DFT results

Compound, Space group, Case, Theory, Remark, Result
pašavaite (Pd₃Pb₂Te₂), -, -, r²SCAN+rVV10, -, N(E) within ~0.4 eV of EF 0.310 states/eV per atom
orthorhombic SiS₂, -, -, DD-PBE0, -, calculated largest gap near EF 4.432 eV; calculated energy of the lowest unoccupied state relative to the highest occupied state 4.432 eV
Hf₅Si₄, "P6₃/mcm, #193", -, DFT-r2SCAN, -, N(E) within ~0.4 eV of EF 0.407 states/eV per atom
Pt₇ZnSi₂, "I4/mmm, #139", "point defect Zn_Pt (q = 0) (4-fold site), 30-atom simulation cell", DFT-r2SCAN, -, average outward displacement of the defect's nearest neighbors 0.101 Å; displacement d_max of the most displaced host atom 0.120 Å
Hf₃GaC, "Cmcm, #63", "point defect Hfᵢ (q = 0), 30-atom simulation cell, with respect to the elemental phases", SCAN+rVV10, doubtful: it includes the strain energy of another functional's geometry, formation energy 4.9 eV
Rh₄Co₅, "I4/mmm, #139", -, MACE-MPA-0 (machine-learned potential), -, volume per atom 13 Å³/atom
ordered HfS₀.₅Te₁.₅, "C2/m, #12", "2D form, 2L", r²SCAN+SOC, -, work function 4.8 eV
Mo₆CoAg, "Pm3̄, #200", "point defect In_Ag, 1 out of 4", HSE12s, doubtful, net magnetic moment of the simulation cell (spin only) 11.68 μB
Zr₂SSe₂Te, "Cm, #8", "2D form, 2L", TM, -, N(E) within ~0.2 eV of EF 0.093 states/eV per atom
Ba₂Mg₂AsPO, "Cmcm, #63", -, SevenNet-l3i5 (machine-learned potential), -, volume per atom 24 Å³/atom
Fe₄CoPdNi₂, "Pm, #6", "point defect V_Ni (q = 0) (site 4 of 4), 48-atom simulation cell, with respect to the elemental phases", DFT-r2SCAN, -, formation energy 1.3 eV
ZrIrPdAl, "F4̄3m, #216", "(110) slab, 4.5 Å thick film", r²SCAN+rVV10, -, work function 4.0 eV
AgFeS₂, "I4̄2d, #122", "point defect V_S (q = 0), 40-atom simulation cell", DFT (LDA), -, net magnetic moment of the simulation cell (spin only) 0.000 μB; largest local magnetic moment (spin contribution) 3.295 μB
sulphotsumoite (Bi₃Te₂S), -, "point defect B_S, 1 out of 6", mBEEF, doubtful: it includes the strain energy of another functional's geometry, substitution energy 4.3 eV
Ca₂W₂N₅, "C2/m, #12", "(001) slab, 11.4 Å thick film", DFT-HSE06, doubtful: it includes the strain energy of another functional's geometry, surface energy 0.8 J m⁻²
MgAu₄CuAl₂, "R3̄m, #166", "(101̄0) slab, 5.1 Å thick film", HSE12, doubtful: it includes the strain energy of another functional's geometry, surface energy 0.9 J m⁻²
Hf₃Se₄, "C2/m, #12", "(010) slab, 8.9 Å thick film", HISS, -, calculated band gap 0.0 eV
Ge₃SiC, "Cm, #8", "point defect B_C (next to 3 Ge and 1 Si), 1 out of 6", BLYP, doubtful: it includes the strain energy of another functional's geometry, substitution energy -0.9 eV
AgAl₅, "P4/mmm, #123", "point defect Sn_Al (site 1 of 3), 1 out of 20", DFT-HSE06, doubtful, N(E) within ~0.4 eV of EF 0.303 states/eV per atom
In₄ZrTe₄, "P1̄, #2", -, DFT-HSE06, -, calculated band gap 0.4 eV
CaMg₂AsSb, "P3m1, #156", "point defect Mg_Ca (q = 0), 45-atom simulation cell", DSH, -, calculated largest gap near EF 1.578 eV; calculated energy of the lowest unoccupied state relative to the highest occupied state 1.578 eV
Mg2CdSe3, C2/m, -, DFT-HSE06, -, calculated band gap 1.4 eV
double perovskite Ba₂UZnO₆, -, "point defect Sr_Ba, 1 out of 8", r²SCAN+SOC, -, substitution energy 0.3 eV
ordered Sn₀.₁₂₅Ge₀.₈₇₅, "Pm, #6", "point defect P_Ge (site 14 of 14), 7.14% P doping", DFT-PBEsol, -, N(E) within ~0.4 eV of EF 0.203 states/eV per atom